Computed values

When a sheet of monoclinic ordered PtS1.25Te0.75 [Pm] (1 layer thick) is calculated with r2SCAN+D3(BJ)-ATM+SOC (remark: doubtful: it includes the strain energy of another functional's geometry), the ΔEf is -0.39 eV/atom.
When SrMg2I6 [C2/m] is calculated with rev-vdW-DF2, the ΔEf is -1.58 eV/atom.
When orthorhombic HfSnGeSiO8 [Imm2] is calculated with SevenNet-l3i5 (machine-learned potential), the ΔEf is -2.24 eV/atom.
We ran DFT (PBEsol) on monoclinic YLuHf4C3N3 [P2/m] and found that its ΔEf is -1.44 eV/atom.
We ran WC on monoclinic Sr2Pd2Ga [C2/c] (remark: doubtful: it includes the strain energy of another functional's geometry) and found that its ΔEf is -0.74 eV/atom.
We ran hybrid DFT (HSE06) on orthorhombic FeRu3Zn12 [Amm2] (remark: doubtful: it includes the strain energy of another functional's geometry) and found that its ΔEf is -0.14 eV/atom.
When monoclinic K2BF6 [Cm] is calculated with r2SCAN+rVV10, the ΔEf is -2.77 eV/atom.
When Y3FeAl3Sn2 [P-62m] is calculated with PET-OMat-S (machine-learned potential), the ΔEf is -0.56 eV/atom.